crystal & space group & functional & result & measured \\
\hline
K2Al2SeS3 & P1 & r²SCAN & density 2.038 g/cm³; mean distance to the nearest neighbour 2.490 Å; lattice constant a 5.904 Å; lattice constant b 7.081 Å; lattice constant c 7.087 Å; mean distance from S to its 2 nearest neighbours 2.250 Å & - \\
MgGeN2 & R-3m & HSE06 & density 3.719 g/cm³; mean distance to the nearest neighbour 1.819 Å; lattice constant a 3.423 Å; lattice constant c 16.49 Å; mean distance from the Ge site to its 2 nearest neighbours 1.675 Å & MgGeN2 (Pna21): density 4.41 g/cm³ (X-ray density, X-ray powder diffraction) \\
SnZnSe$_2$ & #8 & HSE06 & density 4.968 g/cm³; mean distance to the nearest neighbour 2.525 Å; lattice constant a 13.34 Å; lattice constant b 4.068 Å; lattice constant c 8.897 Å; β of the conventional cell 108.8 ° & - \\
Pd$_5$Al$_3$ & #65 & r²SCAN & density 8.876 g/cm³; mean distance to the nearest neighbour 2.593 Å; lattice constant a 7.212 Å; lattice constant b 8.052 Å; lattice constant c 3.950 Å; mean distance from the Pd site to its first shell of neighbours 2.753 Å & Pd5Al3 (Pbam): density 9.073 g/cm³ (X-ray) \\
Ag$_2$CdSiTe$_4$ & #121 & r²SCAN & density 5.698 g/cm³; mean distance to the nearest neighbour 2.642 Å; lattice constant a 6.307 Å; lattice constant c 12.70 Å; mean distance from the Si site to its 4 nearest neighbours 2.542 Å & - \\
K$_2$Cu$_2$SSe & #38 & r²SCAN & density 3.065 g/cm³; mean distance to the nearest neighbour 2.534 Å; lattice constant a 4.916 Å; lattice constant b 4.815 Å; lattice constant c 14.48 Å; mean distance from the K site to its 9 nearest neighbours 3.435 Å & - \\
Cs$_2$Rb$_2$AuI$_3$ & #65 & r²SCAN & density 4.002 g/cm³; mean distance to the nearest neighbour 3.703 Å; lattice constant a 10.56 Å; lattice constant b 15.13 Å; lattice constant c 5.270 Å; mean distance from I to its 6 nearest neighbours 3.773 Å & - \\
TaRuCu4 & F-43m & PBEsol & density 11.97 g/cm³; mean distance to the nearest neighbour 2.492 Å; lattice constant a 6.675 Å; mean distance from the Cu site to its 6 nearest neighbours 2.360 Å & - \\
ZrVPb & #139 & r²SCAN & density 9.488 g/cm³; mean distance to the nearest neighbour 2.848 Å; lattice constant a 4.012 Å; lattice constant c 15.19 Å; mean distance from the Pb site to its 9 nearest neighbours 2.879 Å & - \\
ordered W$_{0.75}$Mo$_{0.25}$ & #166 & r²SCAN & density 16.97 g/cm³; mean distance to the nearest neighbour 2.740 Å; lattice constant a 4.474 Å; lattice constant c 10.96 Å; mean distance from the Mo site to its 8 nearest neighbours 2.740 Å & - \\
SnTiO3 & P21/m & r²SCAN & density 4.925 g/cm³; mean distance to the nearest neighbour 1.893 Å; lattice constant a 6.230 Å; lattice constant b 3.680 Å; lattice constant c 6.764 Å; β of the conventional cell 111.1 ° & - \\
InScO$_2$ & #12 & r²SCAN & density 5.220 g/cm³; mean distance to the nearest neighbour 2.091 Å; mean distance from In to its 6 nearest neighbours 2.210 Å & - \\
CuSiS$_3$ & #51 & rVV10 & density 2.966 g/cm³; mean distance to the nearest neighbour 2.187 Å; lattice constant a 10.34 Å; lattice constant b 3.462 Å; lattice constant c 5.878 Å; mean distance from S to its nearest neighbour 2.165 Å & - \\
Pt$_6$Zn$_2$N & #225 & r²SCAN & density 16.84 g/cm³; mean distance to the nearest neighbour 2.234 Å; lattice constant a 8.035 Å; mean distance from the Pt site to its first shell of neighbours 2.061 Å & - \\
Rb$_2$PdF$_3$Br & #38 & PBEsol & density 4.382 g/cm³; mean distance to the nearest neighbour 2.279 Å; lattice constant a 3.846 Å; lattice constant b 10.11 Å; lattice constant c 8.072 Å; mean distance from the Rb site to its 6 nearest neighbours 2.878 Å & - \\
potassium hexafluororuthenate(V) (KRuF$_6$) & #149 & HSE06 & density 2.700 g/cm³; mean distance to the nearest neighbour 1.960 Å; lattice constant a 5.756 Å; lattice constant c 5.448 Å; mean distance from the K site to its 6 nearest neighbours 2.703 Å & - \\